DFT results

We ran DFT (PBEsol) on AgO [P42/mmc, tetragonal] (biaxially strained by +1.6% in the (001) plane, cell otherwise fixed) and found that its electronic DOS in a window of about ±0.2 eV centered on the Fermi energy is 0.436 states/eV per atom, its average Fermi velocity is 3.643 10⁵ m/s, its E(ε) − E(0) is 4.553 meV atom⁻¹ and its mean biaxial stress (tension positive) is 3.453 GPa.